Calculated properties

Ga4V2O9 in C2/m / r2SCAN+U / volume: 11 Å³ per atom
Sc2SiSe4 in Fd-3m / r2SCAN+rVV10 / volume: 24 Å³ per atom
Ca2NdNbO6 in Pc / hybrid DFT (HSE06) (remark: 4f levels left out) / theoretical band gap: 5.3 eV
ScMnSi in P-62m / DFT (r2SCAN) / formation energy: -0.7 eV per atom
Zr15RuSi16 in C2 / DFT (r2SCAN) / volume: 17 Å³ per atom
Ba5Zn6 in Cmmm / DFT (r2SCAN) / mean energy of a set of vacancies: 0.83 eV
Cu7Ag in Fm-3m, interstitial He / DFT (r2SCAN) / binding energy of one added He atom: -3.39 eV / volume that one added He atom takes up: 11.5 Å³ / change of the cell's net moment with one He atom added: 0.00 μB
MgP2 in Pna21, Mo on P's site / the study of a defect (r2SCAN, against HSE06's band edges) / defect's formation energy in mid-gap, under the growth that favours it: 5.05 eV / defect's formation energy in mid-gap on its cheapest site, under the growth that favours it: 5.05 eV
Y4Se3S2 in C2/m, (101) facet / DFT-PBEsol / surface energy: 0.6 J/m²
PdP in P63/mmc / DFT (r2SCAN) / formation energy: -0.3 eV per atom
NbP in I41md / r2SCAN+rVV10 / shear modulus: 118 GPa / Young's modulus: 296 GPa
anti-Ruddlesden-Popper Ca4Sb2O / hybrid DFT (HSE06) / formation energy: -1.7 eV per atom
Ta4C2N in R-3m / DFT (r2SCAN) / net magnetic moment: 0.0 μB per atom
anti-K2NiF4-type Ca4As2O / DFT (r2SCAN) / bulk modulus: 62 GPa
ordered ZnGe0.5Si0.5P2 in I-4 / evGW0 from r2SCAN / least direct gap by evGW0: 2.26 eV
VRuP2 in P21/m / DFT (r2SCAN) / bulk modulus: 146 GPa
MgZr16As15 in Im-3m / DFT (r2SCAN) / shear modulus: 61 GPa / Young's modulus: 156 GPa
Ta5Te2 in I4/mmm, (001) facet / r2SCAN+rVV10 / surface energy: 0.3 J/m²
TlIn5S6 in P21/m / hybrid DFT (HSE06) / theoretical least direct gap: 1.83 eV
MgZnGe in Pnma / DFT (r2SCAN) / net magnetic moment: 0.0 μB per atom
K3OI in Pm-3m, K vacancy / r2SCAN+rVV10, against HSE06's band edges / defect's acceptor level, above the valence-band top: 1.02 eV / defect's deepest level, from the nearer band edge: 1.02 eV
ZrAl4C4 in P-3m1, single oxygen impurity atom / DFT (r2SCAN) / heat of solution of O on C's site: -5.99 eV / heat of solution of O on C's site at saturation: -0.73 eV / change of volume by one atom of O on C's site: -4.1 Å³
ZnSnAsP in Cc / the study of doping limits (r2SCAN+rVV10, against HSE06's band edges) / n-type doping limit below the conduction-band bottom: 0.07 eV / p-type doping limit above the valence-band top: -0.13 eV / lower doping limit: -0.13 eV
Y3IrO in Cmcm, interstitial N / DFT (r2SCAN) (remark: with one O atom pushed out of its site, with the framework broken) / binding energy of one added N atom: 2.80 eV